Task: estimate the r2SCAN+rVV10 result for a (011)-oriented surface of Cs₃HgCl₅ in Pnma (Cl-terminated, with Cl and Cs beneath, from the bulk band edges).
Answer: ionisation energy 6.83 eV

Task: estimate the r2SCAN result for a (102)-oriented surface of CdBeO₂ in I4̄2d (O-terminated, with Cd₂Be₂O₂ beneath, from the bulk band edges).
Answer: ionisation energy 6.36 eV

Task: estimate the HSE06 result for a (010)-oriented surface of KCuAlF₆ in Pnma (terminated by a half layer of F, with a half layer of AlF₂, a half layer of F and KCuF₂ beneath, from the bulk band edges).
Answer: ionisation energy 9.79 eV

Task: estimate the HSE06 result for the (001) surface of K2Y4Cu4Se9 in C2/m (ending in Se over KCu, from the bulk band edges).
Answer: ionisation energy 4.74 eV

Q: What does HSE06 give for the (100) surface of Y2MoO6 in P42/mnm (ending in O over 2 O, from the bulk band edges)?
A: The ionisation energy is 8.26 eV.

Task: estimate the HSE06 result for the (11-20) surface of NiInGaF6 in P312 (ending in F over F, from the bulk band edges).
Answer: ionisation energy 6.77 eV

Q: What does HSE06 give for a (201̄)-oriented surface of Cu₂In₂Te₃S in C2 (Cu-terminated, with S beneath, from the bulk band edges)?
A: The ionisation energy is 5.44 eV.

Task: estimate the HSE06 result for a (110)-oriented surface of SrMoSiO₅ in C2/c (SiO-terminated, with O beneath, from the bulk band edges).
Answer: ionisation energy 6.46 eV

Q: What does r2SCAN give for the (100) surface of HoCuS2 in Pnma (ending in S over Ho, from the bulk band edges) (remark: 4f levels left out)?
A: The ionisation energy is 5.66 eV.

Q: What does r2SCAN give for a (100)-oriented surface of ZnTa₂N₄ in Fd3̄m (terminated by a half layer of Zn, with 2 N beneath, from the bulk band edges)?
A: The ionisation energy is 5.38 eV.

Task: estimate the HSE06 result for the (010) surface of SrCaLaBiO6 in Pc (ending in O over O and SrO, from the bulk band edges).
Answer: ionisation energy 6.97 eV

Q: What does HSE06 give for the (10-1) surface of Ba2Cu2Cd2S5 in C2/m (ending in Cd over S, from the bulk band edges)?
A: The ionisation energy is 5.17 eV.

Task: estimate the r2SCAN result for a (100)-oriented surface of BaNd₂PtO₅ in P4/mbm (Nd-terminated, with 2 O beneath, from the bulk band edges) (remark: 4f levels left out).
Answer: ionisation energy 3.39 eV

Task: estimate the r2SCAN result for a (110)-oriented surface of Ba₂CaSeO₆ in Fm3̄m (terminated by 2 O, with Ba₂CaSeO₂ beneath, from the bulk band edges).
Answer: ionisation energy 5.90 eV

Q: What does r2SCAN give for a (100)-oriented surface of BaAgSeF in P4/nmm (BaAgSeF-terminated, with BaAgSeF beneath, from the bulk band edges)?
A: The ionisation energy is 4.16 eV.

Task: estimate the r2SCAN+rVV10 result for the (103) surface of Ag2CdSnS4 in I-42m (ending in S over Sn, from the bulk band edges).
Answer: ionisation energy 5.83 eV